Computed values

interstitial N at the coincidence interface of B20 CoSi(001) with Ti(0001), most stable site, one solute atom per 1.15 nm², matched at 6:15 surface cells, rotated by 0°, Ti strained by 3.4% and -0.5% by DFT (r2SCAN) (remark: an idealized interface, with no sites tried inside the Ti; the partner has distorted; the host has moments that may be an artifact; the interface was relaxed in a higher electronic state) → distance between the nitrogen solute and its closest titanium neighbor 1.95 angstrom, distance between the nitrogen solute and its closest cobalt neighbor 2.02 angstrom, site volume of the N solute from Voronoi tessellation 9.1 Å³